Calculated properties

Zn on the Ni sublattice at the Σ9 (221)[1$\bar{1}$0] symmetric tilt GB of CsCl-ordered NiAl, Ni substitutional site, 2.8 Å off the boundary plane, 1 solute/0.74 nm²; DFT (r2SCAN) (remark: not checked against measurements); solute binding energy relative to a substitutional site in bulk NiAl, negative if bound -0.42 eV